Simulation summary

Formula & Symmetry & Case & Functional & Result \\
\hline
α-CuI$_2$O$_6$ & - & O-site S (site 3 of 6), on 1 of 24 sublattice sites & r2SCAN & net spin moment of the cell 4 μB; largest spin moment on one atom 0.706 μB \\
Ba$_2$AuGa$_3$Al$_4$ & P$\bar{4}$m2 & Ba-site La, on 1 of 8 sublattice sites & PBEsol & density of states within about 0.4 eV of the Fermi level 0.334 states/eV per atom \\
HfSn$_3$S$_8$ & Pm & - & EV93 & theoretical widest gap near the Fermi level 0.699 eV; theoretical gap between filled and empty levels 0.699 eV \\
IrCu$_2$Al$_3$ & P4/mmm & neutral Cu vacancy defect, supercell size: 24 atoms & r2SCAN & density of states within about 0.4 eV of the Fermi level 0.296 states/eV per atom \\